compound; space group; system; theory; remark; result
HfO2-on-SiO2 dielectric stack on the (001) surface of silicon; -; "O atom (bonded to 2 Si at 1.60 to 1.65 Å with an angle of 154°; 2.5 Å from the defect's centre; at the Si/SiO2 interface at the channel's upper face) at interstitial H (charge +1; 0.9 Å into the Si from the Si/SiO2 interface at the channel's upper face) in a stack"; HSE06 ΔSCF; "atoms' shifts narrowly missed their lab check; one small model of the interface"; core-level O 1s binding-energy shift (relative to the mean line inside the amorphous SiO2 on the channel's upper face without the defect) -0.06 eV
monoclinic ZrO2(-111) bearing 4.5 bridging OH per nm² (hydroxylated); -; "reaction O-H* + O-Zr(NEt2)3* → (O)2Zr(NEt2)2* + HNEt2 (later ligand exchange; following O-H* + Zr(NEt2)4 → O-Zr(NEt2)3* + HNEt2; the grafted Zr is bonded to two O of the surface), 1.33 nm² surface cell"; r2SCAN+rVV10; "this method missed its lab check on barriers; other bonds change too; the path ends above the lowest product, and the step's own rise may be far lower"; overall barrier (largest rise from any state to a later one, desorption included) 1.30 eV
W; Im-3m; ordered alloy with Sb on 1 of 16 W sites, neutral W15Sb cell of symmetry Pm-3m; GGA-PBEsol; -; mean lattice constant a (of the host's cell) 3.167 Å
nickel disilicide; Fm-3m, No. 225; silicon-site antimony (Sb_Si); optB86b-vdW on r2SCAN geometries; not checked against measurements; solution energy (against bulk Sb and bulk Si) 1.77 eV
N_O near the a-Al2O3/a-InGaZn4O7 interface; -; z = 6.4 Å into a-InGaZn4O7 (z = 0 at interface 1), bonding neighbors: 1 Ga, 1 In, 2 Zn; TASK; "one site in one model; includes a wider rearrangement of the stack; not converged with the cell's size; the same calculation in HSE06 missed its lab check"; "effective correlation energy U (charge +3) 1.18 eV; effective correlation energy U (charge +2) -0.06 eV"
Zn3 cluster on Cu(111); -; best structure from the search, no reaction with the substrate; r2SCAN+rVV10; this method missed its lab check; "binding energy per atom against isolated adatoms (positive if bound) 0.09 eV; energy to detach one atom as an isolated adatom 0.27 eV; energy per atom relative to the bulk metal 0.08 eV; binding energy per atom against free atoms (positive if bound) 1.61 eV"
H–Ge(100)(2×1) with one Ge–H bond per dimer atom; -; "surface Ge atom (bonded to 3 Ge, and to C of the adsorbate; level with the adsorbate-free surface's top heavy atom) beside the adsorbed product of the step Ge-H* + ZnEt2 → Ge-Et* + ZnHEt, 0.78 nm⁻² coverage"; r2SCAN on r2SCAN+rVV10 geometries; the product may have lower forms; "Bader charge of Ge (ground state) 0.39 e; Bader charge of Ge (with the core hole, counting its charge) 0.05 e"
(C_O + F) near the a-SiO2/a-InGaZnO4 interface (model 2); -; depth in a-InGaZnO4 = 6.6 Å, relative to interface 1; HISS; "one site in one model; shallow levels aren't counted; includes a wider rearrangement of the stack"; "stable charge with the Fermi level at the VBM of amorphous InGaZnO4 5 e; stable charge with the Fermi level at the CBM of amorphous InGaZnO4 3 e"
gallium(III) nitride; -; manganese–arsenic complex (Mn_Ga–As_N), charge -1, spin 5/2, about C3v symmetry, nucleus: Ga with 4 N at 1.95 to 1.96 Å, 4.64 Å from the atom with the most spin; PBEsol on HSE06 geometries; the isotropic part lacks core polarization; "isotropic ⁶⁹Ga hyperfine coupling a 30.3 MHz; axial ⁶⁹Ga hyperfine coupling b (A∥ = a + 2b) 1.11 MHz"
YAl3N4; Cm; Ce on Al's site, an ordered alloy, on the 2a site with 4 N neighbours at a mean 1.96 Å; HSE; "a charge may not be stable; not checked against measurements"; lowest stable charge -3 e
SiO2/Si0.5Ge0.5(001) strained to Si; -; Si dangling bond (backed by two Si and one Ge, a model of the Pb1 centre) near the interface, 1.0 Å into the Si0.5Ge0.5 from interface 1, total charge 0, reaction: Si• + H2O → Si-OH + H; HISS + transition-state theory with a kT/h prefactor; "one path at one site in one model; the bonds that change differ from those named; the released atom ends up bonded, not free; an end point may not be fully relaxed; the products have a lower arrangement; the end differs between HSE06 and r2SCAN; not checked against measurements"; "log10 of the zero-point-corrected reverse rate per second (at 125 °C) -3.4; log10 of the zero-point-corrected reverse rate per second (at 400 °C) 3.5"
InGaZnO4; P2/m; W on In's site next to interstitial O, with its cations ordered, on the In site with 6 O neighbours at a mean 2.19 Å, net spin 1 μB at charge +2 and 0 μB at charge +1, in a metastable form at charge +1; r²SCAN; "one charge is never the lowest (negative U); such energies were too low in their lab check"; "vertical emission energy if radiative (electron capture at charge +2) 0.36 eV; vertical photoionization energy (hole release from charge +2) 1.43 eV"